Simulation summary

PET-OMat-S (machine-learned potential) gives La2SbTe [P4/mmm] an elastic constant C44 of 13.32 GPa, a Poisson's ratio (Hill average) of 0.296, a longitudinal speed of sound in a polycrystal of 3.748 km/s, a transverse speed of sound in a polycrystal of 2.019 km/s and an elastic Debye temperature of 206.1 K.
r2SCAN+D3(BJ) predicts that ordered In2Se1.5S1.5 [Cm] has a volume of 24.5 Å³ per atom.
r2SCAN predicts that AlPt2ScCa [I-4m2] has a lattice constant a of 4.188 Å, a lattice constant c of 11.64 Å, a density of 8.171 g/cm³ and a mean distance to the nearest neighbour of 2.747 Å.
r2SCAN+rVV10 gives LaSi2NbO8 [I-4] (remark: doubtful) an electron effective mass of 4.49 electron masses.
rVV10 gives Be2F3I [Cm] a volume of 18.9 Å³ per atom.
r2SCAN+rVV10 predicts that Ni4TaHfSi4 [Cmmm] (at 20 GPa) has a volume of 11.9 Å³ per atom.
r2SCAN predicts that TlLiBr2 [Cmcm] has a calculated band gap of 3.51 eV.
r2SCAN gives HfBe5 [P6/mmm] a resistivity from phonons at 300 K (in the basal plane) of 26.85 μΩ cm, a resistivity from phonons at 300 K (along c) of 27.51 μΩ cm, an electron-phonon coupling constant λ of 0.457 and an electrons' mean free path at 300 K of 9.409 nm.
r2SCAN gives Y2Ni2Te [P-6m2] (-2% biaxial strain in the (0001) plane) a volume of 21.7 Å³ per atom.
DD-RSH-CAM predicts that Mg2CaP2 [P-3m1] has a calculated smallest direct gap of 3.167 eV.
MACE-MPA-0 (machine-learned potential) predicts that AuRhO2 [P63/mmc] has a volume of 13.1 Å³ per atom.
PET-OMat-S (machine-learned potential) gives MoTi5 [Cmmm] a volume of 17.0 Å³ per atom.
PBEsol gives ordered In0.4Ga0.4Al0.2Sb [I-4m2] a lowest optical phonon at the zone centre (negative if imaginary) of 35.47 cm⁻¹, a mean lattice thermal conductivity at 300 K of 10.84 W/(m K), a lattice thermal conductivity across the c axis at 300 K of 12.38 W/(m K) and a mean lattice thermal conductivity at 300 K with a single isotope of each element of 10.93 W/(m K).
PBEsol gives Cd4BeS5 [I-4m2] an elastic Debye temperature of 256.5 K.
PBEsol predicts that Ir4MnEr [F-43m] (remark: not the ground state) has a density of states within about 0.2 eV of the Fermi level of 1.805 states/eV per atom, a spin polarisation near the Fermi level of -52.86 % and a largest spin moment on one atom of 4.161 μB.
PBEsol predicts that V3GaO6 [R3] has a lowest optical phonon at the zone centre (negative if imaginary) of 168.2 cm⁻¹.
HSE06 gives AlCoRu [Cmcm] (remark: without LO-TO splitting) a highest zone-center phonon of 397 cm⁻¹.
LDA predicts that SrTlSCl [R3m] has an electron effective mass of 0.30 electron masses.
PBEsol gives Au5Mn [P-62m] a volume of 16.6 Å³ per atom.
r2SCAN gives Al2MgGeN4 [I-42m] a lattice constant a of 4.501 Å, a lattice constant c of 8.716 Å, a density of 3.891 g/cm³ and a mean distance to the nearest neighbour of 1.900 Å.
PBEsol gives ordered AgIn0.5Ga0.5O2 [Pnnm] a bulk modulus of 138 GPa.
MS-B86bl gives Al2NiMo [P4mm] a calculated band gap of 0.00 eV.
r2SCAN+D3(BJ) predicts that Nb3SeTe8 [C2/m] has a lattice constant a of 12.98 Å, a lattice constant b of 7.853 Å, a lattice constant c of 6.542 Å, a density of 6.868 g/cm³, a mean distance to the nearest neighbour of 2.766 Å and a β of the conventional cell of 91.44 °.
r2SCAN predicts that OsY [P63/mmc] has a lowest optical phonon at the zone centre (negative if imaginary) of 85.99 cm⁻¹.